Computed values

V_O–S complex near the a-Al2O3/a-In3GaZn2O8 interface, 0.4 Å into the a-In3GaZn2O8 from interface 1 / HISS (remark: one site in one model; a metastable level in HSE06; the passivant doesn't stay bonded at the defect; includes a wider rearrangement of the stack; an unsure charge correction; its depth differs with its charge; the same calculation in HSE06 missed its lab check) / Fermi level above the amorphous In3GaZn2O8 VBM at which charge states +5 and +4 have equal formation energy 1.90 eV
substitutional N on an O site near the amorphous HfO2/amorphous In3GaZn2O8 interface, site in the amorphous HfO2 film, 0.5 Å off interface 1, bonds to 2 hafnium, 1 indium and 1 zinc / TASK (remark: one site in one model; a metastable level in HSE06; includes a wider rearrangement of the stack; the same calculation in HSE06 missed its lab check) / Fermi level above the amorphous In3GaZn2O8 VBM at which charge states +1 and 0 have equal formation energy 0.39 eV